Computed values

| Formula | Space group | lab value | Method | Remark | E_f [eV atom⁻¹] |
|---|---|---|---|---|---|
| MgZn2Se2Te | Imm2 | - | r2SCAN+SOC | doubtful: it includes the strain energy of another functional's geometry | -0.90 |
| Hf2TaIr | P4/mmm | - | r2SCAN+rVV10 | - | -0.49 |
| Zr3Rh2PdAlIn2 | Amm2 | - | HSE06 hybrid DFT | - | -0.90 |
| Na3LiB4C4 | P-6m2 | - | RPA@r2SCAN | - | -0.19 |
| MgTi2Nb | P4/mmm | - | DFT (PBEsol) | - | 0.08 |
| MgSc2Se | R-3m | - | r2SCAN meta-GGA | - | -0.86 |
| ordered Zr0.5Ti1.5CoNiGe2 | Pm | - | HSE06 hybrid DFT | - | -0.60 |
| LiAlSi2O6 | C2/c | formation enthalpy = -3046 kJ/mol (α-spodumene, 298 K) | r2SCAN+D3(BJ) | - | -3.07 |
| CoVO4 (cobalt vanadium oxide) | C2/m | - | DFT (PBEsol) | - | -1.83 |
| Y6BS5 | C2/m | - | SG4 | doubtful: it includes the strain energy of another functional's geometry | -1.84 |
| U-Fe-Ga compound UFeGa | P-62m | - | DFT-LDA | doubtful | -0.23 |
| Mg-La-Sn compound MgLa6Sn | P4/mmm | - | MS0 | - | -0.28 |
| BaLaSiGe | Cmc21 | - | TPSS | doubtful: it includes the strain energy of another functional's geometry | -0.71 |
| MnCo6P4 | P-6m2 | - | DFT-LDA | doubtful: it includes the strain energy of another functional's geometry | -0.67 |
| Eu2SeS3 | Imm2 | - | SOGGA | doubtful: it includes the strain energy of another functional's geometry | -1.47 |
| Co-Ag compound Co5Ag3 | Cmmm | - | HSE06 hybrid DFT | doubtful: it includes the strain energy of another functional's geometry | 0.18 |
| Ba-Sr-Mg-In compound Ba4Sr8Mg3In | I4mm | - | PET-OMat-S (machine-learned potential) | - | -0.07 |
| Mg-Y-Al compound MgYAl | P-62m | - | OFR2 | doubtful: it includes the strain energy of another functional's geometry | -0.36 |
| In5PAs4 | I4/mmm | - | HSE06 hybrid DFT | doubtful: it includes the strain energy of another functional's geometry | -0.06 |
| Ta2NiGe (tantalum nickel germanide) | P21/m | - | r2SCAN+rVV10 | - | -0.36 |
| ordered NbW1.5Mo0.5C3 | Pmm2 | - | r2SCAN meta-GGA | - | -0.22 |
| Ta-Mo-Ga compound Ta2MoGa2 | P4/mbm | - | r2SCAN meta-GGA | - | -0.27 |
| Mg5ZnO6 (magnesium zinc oxide) | P-4m2 | - | DFT-LDA | doubtful: it includes the strain energy of another functional's geometry | -2.64 |
| AuCd2GaO4 (gold cadmium gallium oxide) | Aem2 | - | SevenNet-0 (machine-learned potential) | - | -0.97 |